Calculated properties

GaTaO<sub>4</sub> (gallium tantalum oxide) [#109] by DFT-r2SCAN → ρ 8.03 g/cm3, atomization energy per atom 6.34 eV atom⁻¹
U4Si2C3 [P4/mmm] by DFT-PBE → largest atom-resolved magnetic moment 1.71 Bohr magnetons, μ<sub>0M</sub> 0.00 T, magnitude of the spin polarization at the Fermi level 0.0 %, energy of the lowest non-ferromagnetic order relative to the ferromagnetic state -15 meV per magnetic atom
Au2WSe4 [I-42m] by HSE06+D3 → ΔH<sub>f</sub> -0.1 eV atom⁻¹
Sr<sub>3</sub>La<sub>2</sub>Hf<sub>3</sub>O<sub>12</sub> (strontium lanthanum hafnium oxide) [#1] by r2SCAN+rVV10 → ρ 7.30 g/cm3, formation energy ΔE<sub>cp</sub> relative to the most competing phases 67 meV/atom, atomization energy per atom 7.08 eV atom⁻¹
MnThN<sub>2</sub> (manganese thorium nitride) [#152] by DFT-r2SCAN → magnetic moment 0.0 μB/atom
Sc4Hf3Os5 [P4/mmm] by a learned potential, quasi-harmonic to first order, on a structure that the potential relaxed and DFT didn't → thermal expansion coefficient along the c axis at 300 K from a machine-learned potential 6.4 ×10⁻⁶ K⁻¹
MgFe<sub>2</sub>TiO<sub>6</sub> (magnesium iron titanium oxide) [#146] by r2SCAN+U → ΔH<sub>f</sub> -2.4 eV atom⁻¹
YPdSi [P4/nmm] by DFT-r2SCAN → magnetic moment 0.0 μB/atom
TaV<sub>2</sub>AsO<sub>8</sub> [#44] by DFT-r2SCAN → magnetic moment 0.0 μB/atom
CsBiF<sub>4</sub> (cesium bismuth fluoride) [#194] by DFT-HSE06 → average volume per atom 20 Å^3/atom
NaTaF6 [R-3] by DFT-HSE06 → computed E<sub>g</sub> 8.8 eV
Al<sub>2</sub>O<sub>2</sub>BrCl [#25] by r2SCAN+rVV10 → average volume per atom 16 Å^3/atom